Computed values

| Compound | Symmetry | Case | Theory | Remark | Result |
|---|---|---|---|---|---|
| F-43m ZnSe with [I_Se] = 1.4×10²¹ cm⁻³ (6.25% of Se sites) | - | neutral dopants in a periodic supercell, undoped r2SCAN lattice parameters, without SOC | DFT-r2SCAN | not checked against measurements | v_doped/v_undoped (band velocity at the Fermi surface, supercell folding corrected) 1; unfolded spectral weight at the Fermi level 95 %; fraction of the band's weight on iodine at the Fermi surface 2.3 %; percentage contribution of the replaced atom to the undoped band at the Fermi level 2.7 % |
| O-covered buckled-dimer Si0.5Ge0.5(100)-p(2×2) (0.8 O per nm², starting from the bare surface) | - | removal of one surface atom as Si(g), surface area of 1.23 nm² per cell | rev-vdW-DF2//r²SCAN+rVV10 | not checked against measurements; a rebuilt layer, which a real surface needn't reach; an upper bound; one random arrangement of the alloy | E_rem, lowest value among the sites found, any ligands sourced from the surface 4.96 eV |
| indium gallium oxide (amorphous, 1 In per 1 Ga) | - | In atom (bonded to 6 O at 2.09 to 2.47 Å), sample 8, generated by quenching, no defect introduced | HSE06 on r²SCAN geometries | such values missed their lab check, which had only other elements; a learned potential made the glass | ¹¹⁵In C_Q 318 MHz |
| gallium zinc oxide (amorphous, 2 Ga per 1 Zn) | - | O atom (neighbours Ga at 1.86 Å (which has 5 O), Ga at 1.90 Å (5 O), Zn at 2.00 Å (5 O)), melt-quench model no. 1, without defects, 1 eV smearing, energy calibration from the experimental ZnO peak position | r²SCAN with half a core hole | not checked against measurements; a learned potential made the glass | O K-edge XAS peak cross-section (1st of 2 peaks) 1.16 Mb; peak absorption cross section at the oxygen K edge (2nd peak out of 2) 1.03 Mb |
| hexagonal titanium aluminum carbide Ti2AlC | No. 194 | Hf diffusion by exchange with a vacancy, substitutional on the Al site, paired with V_Al | RPBE on r²SCAN geometries | the same calculation in r2SCAN missed its lab check; an upper bound | activation energy of diffusion at a fixed vacancy concentration 0.94 eV |
| all-amorphous Al2O3-on-InGa3Zn2O8 stack | - | O atom (bonded to 3 Al at 1.78 to 1.81 Å; 2.6 Å from the defect's centre; 5.3 Å into the amorphous Al2O3 from the other interface) at an O vacancy with added N (charge -1; 5.4 Å into the amorphous Al2O3 from the interface) in a stack | HSE06 ΔSCF | atoms' shifts narrowly missed their lab check; one small model of the interface; includes a wider rearrangement of the stack | O 1s chemical shift from the average binding energy in the bulk-like region of the amorphous Al2O3 in the absence of the defect -0.40 eV |
| Ru(CH2CHCH2)2(cod) adsorbed on Ru(0001) precovered with 1.9 CH2CHCH2 per nm² | - | 1.59 nm² cell, cod: 1,5-cyclooctadiene | rev-vdW-DF2 | this method missed its lab check on clean surfaces | adsorption energy, with more negative values meaning stronger binding -1.28 eV |
| amorphous 2:1:3 indium-gallium-zinc oxide | - | O atom (bonded to 2 In and 1 Ga; 2.72 Å from the defect) at interstitial H (charge -1; as a hydroxyl; nearest metals In at 2.3 Å, In at 2.5 Å, Zn at 2.5 Å, Zn at 2.6 Å and Zn at 2.7 Å) | DFT-r2SCAN | not checked against measurements; a learned potential made the glass; metals trap two of the electrons, and in HSE06 such forms are almost never as stable as charge +1; without the cell's charged background, about 0.2 eV higher per unit of positive charge; with the core hole its sign may differ | ΔEB(O 1s, initial state) with respect to the pristine-film O average -0.14 eV; initial-state O 1s core-level shift (CLS) from the same atom's binding energy in the pristine structure -0.19 eV |